Computed values

Crystal & Space group & System & Theory & Lattice constant a [Å] & c-axis lattice parameter [Å] & ρ$_{calc}$ [g/cm^3] & avg. NN distance r$_{NN}$ [Å] & Shortest As–neighbor distance in the first coordination shell [Å] & Largest As–ligand distance in the first coordination shell [Å] \\
\hline
In2AlAsSb2 & I-4m2 & +1.5% biaxial strain in the (001) plane & r2SCAN meta-GGA & 4.509 & 18.55 & 5.065 & 2.693 & 2.688 & 2.688 \\